Calculated properties

crystal & space group & case & functional & formation energy [eV atom⁻¹] & measured \\
\hline
Ga$_2$NbO$_5$ & P$\bar{1}$ & - & r²SCAN & -2.30 & - \\
calcium zirconium trioxide (CaZrO$_3$) & Cmcm & - & r²SCAN & -3.54 & CaZrO3 (Pnma): formation enthalpy -1765.2 kJ/mol (298 K) \\
YGeRuO$_6$ & P$\bar{3}$1c & - & r²SCAN & -2.15 & - \\
Nb$_5$Co$_3$ & P4/mmm & - & r²SCAN & -0.06 & - \\
NiHfTe4 & P2/c & - & r²SCAN+rVV10 & -0.50 & - \\
Ti2GeO2 & P1 & - & r²SCAN & -2.21 & - \\
LuZrO$_3$F & R3m & - & r²SCAN & -3.86 & - \\
MoSi$_2$O$_7$ & I2$_1$2$_1$2$_1$ & - & r²SCAN+rVV10 & -2.60 & - \\
MgAl$_3$GeN$_5$ & P2$_1$ & - & r²SCAN & -1.26 & - \\
silver orthovanadate (Ag$_3$VO$_4$) & P$\bar{4}$2$_1$c & - & r²SCAN & -1.21 & - \\
SrMgHf$_2$O$_6$ & P4$_2$/nmc & without spin polarization & r²SCAN+U & -3.59 & - \\
Tb$_3$Cr$_3$Te$_4$ & R$\bar{3}$m & - & r²SCAN & -0.78 & - \\
Ba7Mo4Tc4O24 & P-43m & - & r²SCAN & -2.48 & - \\
Mo9Mn3C4 & P63/mmc & - & r²SCAN & 0.06 & - \\
La$_2$Co$_2$S$_5$ & Cmc2$_1$ & - & HSE06+D3 & -1.77 & - \\
NiCo$_2$SnO$_6$ & P$\bar{1}$ & - & r²SCAN+U+rVV10 & -1.35 & - \\